{"compound": "amorphous InGaZnO4 of low density (4.75 g/cm³)", "system": "Ga atom (bonded to 5 O; 3.94 Å from the defect) at interstitial H (charge -1; as a hydroxyl; nearest metals Ga at 2.4 Å, Zn at 2.6 Å, In at 2.6 Å, Ga at 3.0 Å and Ga at 3.1 Å)", "method": "r²SCAN", "remark": "not checked against measurements; a learned potential made the glass; metals trap two of the electrons, and in HSE06 such forms are almost never as stable as charge +1; includes a lasting rearrangement of the glass; without the cell's charged background, about 0.2 eV higher per unit of positive charge; with the core hole its sign may differ", "initial-state Ga 1s core-level binding energy shift relative to the Ga average in the defect-free film [eV]": -0.47, "initial-state Ga 1s core-level shift (CLS) from the same atom's binding energy in the pristine structure [eV]": -0.01}
{"compound": "Ga2O3 in the amorphous state", "system": "Ga atom (bonded to 4 O; 3.78 Å from the defect) at interstitial H (charge -1; as a hydroxyl; nearest metals Ga at 2.5 Å, Ga at 2.6 Å, Ga at 2.6 Å, Ga at 2.7 Å and Ga at 3.0 Å)", "method": "r²SCAN", "remark": "not checked against measurements; a learned potential made the glass; metals trap two of the electrons, and in HSE06 such forms are almost never as stable as charge +1; without the cell's charged background, about 0.2 eV higher per unit of positive charge; with the core hole its sign may differ", "initial-state Ga 1s core-level binding energy shift relative to the Ga average in the defect-free film [eV]": -0.28, "initial-state Ga 1s core-level shift (CLS) from the same atom's binding energy in the pristine structure [eV]": -0.23}
{"compound": "amorphous InGaO_x (In/Ga = 1/2)", "system": "Ga atom (bonded to 5 O; 3.70 Å from the defect) at an O vacancy holding one H (charge +1; as H on metal; the missing O was bonded to 2 In and 1 Ga; nearest metals Ga at 1.9 Å, In at 2.2 Å, In at 2.4 Å, Ga at 3.0 Å and Ga at 3.4 Å)", "method": "r²SCAN", "remark": "not checked against measurements; a learned potential made the glass; without the cell's charged background, about 0.2 eV higher per unit of positive charge; with the core hole its sign may differ", "initial-state Ga 1s core-level binding energy shift relative to the Ga average in the defect-free film [eV]": 0.04, "initial-state Ga 1s core-level shift (CLS) from the same atom's binding energy in the pristine structure [eV]": 0.02}
{"compound": "amorphous phase of In-Ga-Zn-O with 2:3:1 cation stoichiometry", "system": "Ga atom (with a share of the trapped electrons; neighbours O at 1.86, 1.92 and 1.94 Å; nearest metal In at 2.70 Å; 3.41 Å from the defect) at interstitial H (charge -1; as a hydroxyl; nearest metals Zn at 2.5 Å, Ga at 2.6 Å, In at 2.8 Å, In at 2.9 Å and In at 3.0 Å)", "method": "r²SCAN", "remark": "not checked against measurements; a learned potential made the glass; metals trap two of the electrons, and in HSE06 such forms are almost never as stable as charge +1; includes a lasting rearrangement of the glass; without the cell's charged background, about 0.2 eV higher per unit of positive charge; with the core hole its sign may differ", "initial-state Ga 1s core-level binding energy shift relative to the Ga average in the defect-free film [eV]": -0.14, "initial-state Ga 1s core-level shift (CLS) from the same atom's binding energy in the pristine structure [eV]": 0.03}